Simulation summary

ωB97M(2)//PBE0-D3(BJ) gives the gas-phase reaction ZnCl(NHiPr) → ZnCl(NH2) + propene (remark: not checked against measurements) a ΔH_rxn at 298 K of 68.0 kJ/mol.
CCSD(T)//PBE0-D3(BJ) predicts that the gas-phase reaction SiH3(OEt) → SiH3(OH) + C2H4 (remark: not checked against measurements) has a ΔH_rxn at 298 K of 52.7 kJ/mol.
ωB97M-V//PBE0-D3(BJ) gives the gas-phase reaction Ni(iPr-dad)2 → Ni(CH3CH(CH3)NCHCHNCHCH3)(iPr-dad) + CH3 (iPr-dad: 1,4-diisopropyl-1,4-diazabutadiene) (remark: not checked against measurements; spin-contaminated; a ground state's spin is unsure) a ΔrH(298 K) of 220.7 kJ/mol.
ωB97M(2)//PBE0-D3(BJ) gives the gas-phase reaction In(dmap)3 + H2O → In(OH)(dmap)2 + Hdmap (dmap: 1-dimethylamino-2-propoxo) (remark: not checked against measurements) a ΔH_rxn at 298 K of 17.9 kJ/mol.
ωB97M-V//PBE0-D3(BJ) gives the gas-phase reaction TiH(OMe)3 → Ti(OMe)2 + MeOH (remark: not checked against measurements; unsure, as CCSD(T) disagrees) a ΔH_rxn at 298 K of 254.7 kJ/mol, a ΔrG (298 K, 1 bar) of 206 kJ/mol, a ΔrG (500 K, 1 bar) of 169 kJ/mol and a ΔrG (700 K, 1 bar) of 133 kJ/mol.
r2SCAN-D4//ωB97X-D3(BJ) predicts that the gas-phase oxygen transfer RuOF4 + CO → RuF4 + CO2 (remark: the same calculation in ωB97M-V missed its lab check on transition metals' reaction enthalpies) has a ΔrH(298 K) of -208.8 kJ/mol.
PW6B95-D3(BJ)//ωB97X-D3(BJ) predicts that the gas-phase reaction C6H5NH2 + SiH(OSiH3)3 → H2 + Si(OSiH3)3(NHC6H5) (second reactant: a molecular model of a hydride; surface modeled: silica) (remark: not checked against measurements) has a ΔrH(298 K) of -71.8 kJ/mol.
PW6B95-D3(BJ)//ωB97X-D3(BJ) gives the gas-phase silylation Pt(acac)2 + SiH4 → Pt(SiH3)(acac) + Hacac (Hacac: acetylacetone (enol), acac: acetylacetonate) (remark: not checked against measurements; a species has a lower, rearranged form) a ΔrH(298 K) of 100.2 kJ/mol.